First-principles data

We ran HISS on BaPt₃Cu₂ (P6/mmm) and found that its density of states within about 0.4 eV of the Fermi level is 0.215 states/eV per atom.
We ran BEEF-vdW on magnesium on the zinc site in BaSrPd₂Zn₂ (P3̄m1) (1 in 8) and found that its density of states within about 0.4 eV of the Fermi level is 0.420 states/eV per atom.
When Ta₂Co₂AlSb (I4̄2d) is calculated with DFT-PBEsol, the volume is 16 Å³/atom.
When the (110) surface plane of Ta₂NbRu₂Cu (P4mm) (4.3 Å film) is calculated with hybrid DFT (HSE06) (remark: doubtful: it includes the strain energy of another functional's geometry), the surface energy is 2.3 J/m2.